Computed values

Within optPBE-vdW, monoclinic Ca1 Cu4 Mg1 P4 Sr2 (C2/m) is found to have a density of states within about 0.4 eV of the Fermi level of 0.129 states/eV per atom.
A substitutional gallium impurity at the tin site (site 1 of 2) in trigonal Hf1 Pt1 Se8 Sn2 (P3m1) (1 in 6) was studied in SCAN+rVV10 (remark: doubtful: it includes the strain energy of another functional's geometry), where its substitution energy equals 0.5 eV.
Within DFT-PBEsol, a substitutional platinum impurity at the nickel site in orthorhombic Ni1 P1 Ti1 (Pnma) (1 in 8) is found to have a density of states within about 0.4 eV of the Fermi level of 0.661 states/eV per atom.
Within DFT-PBEsol, MgZrNi2Bi2 (I-42d) is found to have a formation energy of -0.4 eV/atom.
A substitutional scandium impurity at the gallium site in L12 Fe3Ga (Pm-3m) (1 in 8) was studied in BEEF-vdW, where its density of states within about 0.4 eV of the Fermi level equals 0.659 states/eV per atom, its spin polarisation near the Fermi level equals -54.25 %, its net spin moment of the cell equals 55.65 μB and its largest spin moment on one atom equals 2.394 μB.
Within SG4, a (100)-oriented surface of tetragonal Co2 Ge2 Y1 (P4/nmm) (6.0 Å film) is found to have a theoretical band gap of 0.0 eV.
Within DFT (LDA), VCoNi3Si7 (Amm2) is found to have a density of states within about 0.4 eV of the Fermi level of 0.393 states/eV per atom.
tetragonal Cr1 Rh2 (I4/mmm) was studied in r²SCAN+rVV10 (remark: doubtful: it includes the strain energy of another functional's geometry), where its formation energy equals 0.0 eV/atom.
Within SG4, a (001)-oriented surface of orthorhombic Mo2 Si6 W1 (Fmmm) (13.6 Å film) (remark: doubtful: it includes the strain energy of another functional's geometry) is found to have a surface energy of 2.6 J/m2.
Within hybrid DFT (HSE06), the neutral platinum vacancy (site 2 of 4) in tetragonal Hf2 Pt9 Sb1 (P4/mmm) (24-atom cell) is found to have a density of states within about 0.4 eV of the Fermi level of 0.282 states/eV per atom.
A neutral interstitial fluorine atom in monoclinic Co1 La1 N3 (C2/m) (30-atom cell, from the pure elements) was studied in MS1 (remark: doubtful: it includes the strain energy of another functional's geometry), where its formation energy equals -3.8 eV.
Within DFT (r2SCAN), monoclinic Ba3 Pd2 Pt7 (C2/m) is found to have a lattice constant a of 9.630 Å, a lattice constant b of 5.560 Å and a lattice constant c of 9.623 Å.